First-principles data

gaseous Pd(OH)(dmap), name: (1-dimethylamino-2-propoxo)(hydroxo)palladium / ωB97M-V//ωB97X-D3(BJ) / anion relaxation energy (E_relaxed − E_neutral geometry): -0.60 eV
gaseous Ni(OH)(hfac), name: (hexafluoroacetylacetonato)(hydroxo)nickel / ωB97M-V//ωB97X-D3(BJ) / anion relaxation energy (E_relaxed − E_neutral geometry): -0.28 eV